Simulation summary

Calculations on a Ta-for-Nb substitution (Ta(Nb)) in NbCoAl (I4mm, no. 107) (1 of 9 replaced) with HSE06 (remark: doubtful) yield a substitution energy of 0.08 eV. With r2SCAN+D3(BJ)-ATM, we obtain for a Na-for-Al substitution (Na(Al)) in AlN (aluminium nitride) (1 of 24 replaced) a substitution energy of 7.56 eV. With r2SCAN+SOC, we obtain for an Ag-for-In substitution (Ag(In)) in LaInAl (P31m, no. 157) (1 of 9 replaced) (remark: doubtful: it includes the strain energy of another functional's geometry) a substitution energy of 0.51 eV. Calculations on a Br-for-Se substitution (Br(Se)) (site 2 of 2) in Pb8S3Se4Te (P4/mmm, no. 123) (1 of 8 replaced) with LDA (remark: doubtful) yield a substitution energy of -0.16 eV. With PBEsol, we obtain for O substituting for N (site 1 of 3) in ZrNb5N6 (P-6m2) (1 in 24) a substitution energy of -1.06 eV. With SG4, we obtain for a La-for-Ca substitution (La(Ca)) in Ca2RuZn3 (R-3m, no. 166) (1 of 8 replaced) a substitution energy of -0.17 eV. Calculations on a Zn-for-Mg substitution (Zn(Mg)) (12-fold site) in Mg8YAg4 (C2/m, no. 12) (1 of 16 replaced) with SOGGA (remark: doubtful: it includes the strain energy of another functional's geometry) yield a substitution energy of -0.07 eV. With HSE06, we obtain for a Mo-for-W substitution (Mo(W)) in NbW3CN3 (P-6m2, no. 187) (1 of 9 replaced) a substitution energy of -0.37 eV. With PBEsol, we obtain for a Hg-for-Al substitution (Hg(Al)) (next to 8 Al and 3 Mn) in rhombohedral Mn5Al8 (1 of 16 replaced) (remark: doubtful) a substitution energy of 1.04 eV. Calculations on Ga substituting for Al (site 3 of 4) in Al6PAs5 (Cm) (1 in 18) with MACE-MPA-0 (machine-learned potential) yield a substitution energy of 0.29 eV. Calculations on a Si-for-N substitution (Si(N)) (site 3 of 3) in α-phosphorus(V) nitride (C2/c, no. 15) (1 of 30 replaced) with PET-OMat-S (machine-learned potential) yield a substitution energy of 4.94 eV. With PBEsol, we obtain for As substituting for Si in TiRuSi (Pnma) (1 in 8) a substitution energy of 0.16 eV. Calculations on In substituting for Bi (next to 2 S and 4 Te) in Bi2Sb4STe8 (P1) (1 in 4) with r2SCAN+D4 yield a substitution energy of -0.40 eV. Calculations on Co substituting for Fe in Mn3FeAl4 (P4/mmm) (1 in 4) with PBEsol yield a substitution energy of -0.57 eV. With r2SCAN, we obtain for a Ru-for-Fe substitution (Ru(Fe)) (next to 6 Fe, 2 Ni and 4 Pt) in Fe3Pt2Ni3 (P4mm, no. 99) (1 of 12 replaced) a substitution energy of 0.67 eV. With BEEF-vdW, we obtain for an Y-for-Hf substitution (Y(Hf)) in Hf2TiSe4Te2 (C2/m, no. 12) (1 of 6 replaced) (remark: doubtful: it includes the strain energy of another functional's geometry) a substitution energy of -0.52 eV. Calculations on Ta substituting for Y in Y3AlO (Pm-3m) (1 in 24) with BEEF-vdW (remark: doubtful) yield a substitution energy of 2.26 eV. With PBEsol, we obtain for a Te-for-Se substitution (Te(Se)) in Ti3Se (P1, no. 1) (1 of 8 replaced) (remark: doubtful: it relaxed to a cell whose proportions differ from the given one's by over 8%) a substitution energy of 1.32 eV. With r2SCAN, we obtain for an Er-for-Bi substitution (Er(Bi)) in Bi2Si3O9 (P63/m, no. 176) (1 of 4 replaced) a substitution energy of -6.43 eV. With TM, we obtain for a C-for-Si substitution (C(Si)) in zircon-type ZrSiO4 (1 of 6 replaced) (remark: doubtful: it includes the strain energy of another functional's geometry) a substitution energy of 5.95 eV. With rVV10, we obtain for a Si-for-Ga substitution (Si(Ga)) in In5GaSe3S3 (P3m1, no. 156) (1 of 4 replaced) (remark: doubtful) a substitution energy of 1.59 eV. Calculations on an Al-for-Si substitution (Al(Si)) in LaV2Si2C (P4/mmm, no. 123) (1 of 8 replaced) with PET-OMAD-S (machine-learned potential) yield a substitution energy of 0.87 eV. Calculations on a Br-for-S substitution (Br(S)) in PtPS (P213, no. 198) (1 of 16 replaced) with r2SCAN yield a substitution energy of 1.62 eV. With HSE06, we obtain for a vanadium-for-P substitution (site 1 of 5) in BeP2 (beryllium diphosphide) (C2/c, no. 15) (1 of 16 replaced) a substitution energy of 2.63 eV.